Compound & Symmetry & Case & Functional & Surface energy [J/m2] \\
\hline
Ta2WRe & Fm-3m & (331) surface & r2SCAN meta-GGA & 3.60 \\
orthorhombic ZrNiAs (101) & Pnma & non-spin-polarized & r2SCAN meta-GGA & 1.58 \\
tetragonal YAgBi2 (111) & P4/nmm & - & r2SCAN+rVV10 & 0.79 \\
tetragonal Ti2Be2Ga (211) & P4/mbm & - & r2SCAN meta-GGA & 2.39 \\
La4Zn3Bi8 & I-42m & (103) surface & r2SCAN+rVV10 & 0.76 \\
tetragonal PbZrO4 (114) & I41/a & - & r2SCAN meta-GGA & 1.23 \\
cubic Sc3Zn3O (111) & Fd-3m & - & r2SCAN meta-GGA & 1.54 \\
rhombohedral Mn4Co5Ga (10-14) & R-3m & - & r2SCAN meta-GGA & 2.46 \\